Q: What does vdW-DF-C09 give for PbMgS2 in P-6m2, no. 187 (remark: doubtful)?
A: The density of states within about 0.2 eV of the Fermi level is 0.211 states/eV per atom.

Task: estimate the BLYP result for In4N2PSb in Cm, no. 8 (-1% biaxial strain in the (001) plane).
Answer: density of states within about 0.2 eV of the Fermi level 0.169 states/eV per atom

Task: estimate the revPBE+D3(BJ) result for AgLi5AlSn in R3m, no. 160 (-2.4% uniaxial strain along [0001]).
Answer: density of states within about 0.2 eV of the Fermi level 0.312 states/eV per atom

Task: estimate the optB88-vdW result for HfSeTe in P3m1 (+1% uniaxial strain along [11-20]).
Answer: density of states within about 0.2 eV of the Fermi level 0.190 states/eV per atom

Task: estimate the PBE result for In3Ga2NSb4 in R3m, no. 160.
Answer: density of states within about 0.2 eV of the Fermi level 0.143 states/eV per atom

Task: estimate the WC result for cubic LaTiO3 in Pm-3m (-1.2% biaxial strain in the (001) plane).
Answer: density of states within about 0.2 eV of the Fermi level 0.384 states/eV per atom, energy relative to the unstrained cell 4.095 meV/atom and mean in-plane stress, positive in tension -4.892 GPa

Task: estimate the WC result for rocksalt hafnium(III) nitride in Fm-3m, no. 225 (+0.5% biaxial strain in the (001) plane).
Answer: density of states within about 0.2 eV of the Fermi level 0.297 states/eV per atom and mean Fermi velocity 11.09 10⁵ m/s

Q: What does PBEsol give for Co2InSb in P21, no. 4 (remark: doubtful: the average over energy may be far from the value at the Fermi level itself, and can even change the other way)?
A: The density of states within about 0.2 eV of the Fermi level is 0.603 states/eV per atom.

Q: What does rev-vdW-DF2 give for Cr2Fe2C in P4/mmm, no. 123 (-2% uniaxial strain along [001]) (remark: doubtful: the average over energy may be far from the value at the Fermi level itself, and can even change the other way)?
A: The density of states within about 0.2 eV of the Fermi level is 0.926 states/eV per atom.

Task: estimate the MS2 result for zincblende gallium bismide (+0.8% uniaxial strain along [001]) (remark: doubtful: the k-mesh, or the interpolation on it, may be too coarse).
Answer: density of states within about 0.2 eV of the Fermi level 0.101 states/eV per atom

Task: estimate the PBEsol result for LiErSe2 in R-3m, no. 166 (remark: doubtful).
Answer: density of states within about 0.2 eV of the Fermi level 0.960 states/eV per atom and spin polarisation near the Fermi level -77.85 %

Task: estimate the PBEsol result for Fe3CoNi2 in P4/mmm, no. 123.
Answer: density of states within about 0.2 eV of the Fermi level 0.894 states/eV per atom, spin polarisation near the Fermi level -51.93 % and largest spin moment on one atom 2.641 μB